DFT results

Cd3Se2Te in I-4m2 by SCAN -> mean electron effective mass 0.08 electron masses
CdPb$_3$S$_4$ in Pmmm by DFT-r2SCAN -> mean electron effective mass 0.30 electron masses
InAl$_3$ZnCdO$_8$ in Cm by r²SCAN+rVV10 -> mean electron effective mass 0.30 electron masses
Cd2HgMgSSe3 in Pm by DFT-r2SCAN -> mean electron effective mass 0.11 electron masses
HgIn2PbBr4 in C2/m by DFT-HSE06 -> mean electron effective mass 0.37 electron masses
MoSc$_2$N$_4$ in Fddd by DFT-PBEsol -> mean electron effective mass 0.35 electron masses
GaIn$_4$P$_5$ in Imm2 by optB88-vdW -> mean electron effective mass 0.06 electron masses
Zn$_4$Cd$_3$Te$_7$ in R3m by AK13 -> mean electron effective mass 0.17 electron masses
Al$_4$PAsSb$_2$ in P$\bar{4}$m2 by DFT-PBEsol -> mean electron effective mass 0.17 electron masses
PdNa$_2$O$_2$ in Cmc2$_1$ by r²SCAN+D3(BJ)-ATM (remark: doubtful) -> mean electron effective mass 1.45 electron masses
Al$_5$InN$_4$As$_2$ in R3 by DFT-PBEsol -> mean electron effective mass 0.21 electron masses
VS$_2$IBr in P$\bar{1}$ by r²SCAN+D3(BJ) -> mean electron effective mass 1.51 electron masses
CaSn2Se3 in P-3m1 by DFT-r2SCAN -> mean electron effective mass 0.19 electron masses
VCu$_2$AuSe$_4$ in P$\bar{4}$2m by DFT-PBEsol -> mean electron effective mass 1.35 electron masses
MnCdTe$_2$ in Pmm2 by DFT (LDA) (remark: not the ground state) -> mean electron effective mass 2.98 electron masses
AgYSe$_2$ in P2/m by DFT-r2SCAN -> mean electron effective mass 0.57 electron masses
In$_4$LiF$_5$ in I4/m by r²SCAN+rVV10 -> mean electron effective mass 0.25 electron masses
BiMgCaSrSb in Cmc2$_1$ by DFT-r2SCAN -> mean electron effective mass 0.30 electron masses
Zn$_2$Sn$_3$Mg$_3$O$_8$ in P4mm by DFT-PBEsol -> mean electron effective mass 0.34 electron masses
Ti$_3$N$_4$ in C2/m by MGGAC -> mean electron effective mass 0.70 electron masses
Zn$_3$Cd$_2$SnTe$_6$ in P3m1 by GLLB-SC -> mean electron effective mass 0.76 electron masses
Al$_5$InP$_6$ in P3m1 by LAK -> mean electron effective mass 0.38 electron masses
GaB4As3PSb in P1 by DFT-r2SCAN (remark: doubtful) -> mean electron effective mass 0.30 electron masses
Sc$_4$S$_4$TeSe in C2/m by HISS+SOC (remark: doubtful) -> mean electron effective mass 0.67 electron masses
TaRuP in F-43m by DFT-PBEsol -> mean electron effective mass 0.29 electron masses
AgRbSe in P6$_3$/mmc by HLE16 -> mean electron effective mass 0.22 electron masses
ZnSn$_2$PbS$_4$ in Cm by r²SCAN-L (remark: doubtful) -> mean electron effective mass 0.42 electron masses
MgAs$_2$ in I4$_1$22 by DFT-PBEsol -> mean electron effective mass 0.12 electron masses
BiNb$_2$Li$_3$O$_9$ in P$\bar{3}$m1 by DFT-r2SCAN -> mean electron effective mass 0.42 electron masses
Sr2InSbO6 in C2/m by DFT-PBEsol -> mean electron effective mass 0.35 electron masses
Li$_2$GeN$_2$ in I4/mmm by DFT-PBEsol -> mean electron effective mass 0.42 electron masses
wolframite-type GaTaO4 in P2/c by DFT (LDA) -> mean electron effective mass 0.91 electron masses